First-principles data

| compound | symmetry | method | V/N [A^3/atom] |
|---|---|---|---|
| LaNi2Cu9 | #141 | r²SCAN | 13.4 |
| Ba8AuSb5 | I-4 | r2SCAN+rVV10 | 40.2 |
| Rb2NaNpO4 | #10 | r²SCAN | 17.1 |
| TaRuCu2 | I4/mmm | r²SCAN | 13.5 |